r2SCAN+rVV10 run on isolated He atom on a freestanding graphene monolayer with a single C vacancy defect (remark: r2SCAN+rVV10 missed its lab check on the few such cases measured; assumes that the spin changes freely) finished: translocation barrier measured from the physisorption minimum = 3.57 eV
rev-vdW-DF2 on r2SCAN+rVV10 geometries run on single HF molecule on a suspended graphene membrane with a nanopore left by one missing six-membered ring and 6 oxygen atoms replacing the rim carbons (remark: r2SCAN+rVV10 missed its lab check on the few such cases measured; partly strain, at r2SCAN+rVV10's lattice constant) finished: translocation barrier measured from the physisorption minimum = 0.18 eV
HSE06-D3(BJ) on r2SCAN+rVV10 geometries run on one CO2 molecule on free-standing monolayer h-BN with a triangular nine-atom hole (six B and three N) whose 9 rim atoms each carry one H (remark: r2SCAN+rVV10 missed its lab check on the few such cases measured; partly strain, at r2SCAN+rVV10's lattice constant) finished: translocation barrier measured from the physisorption minimum = 0.261 eV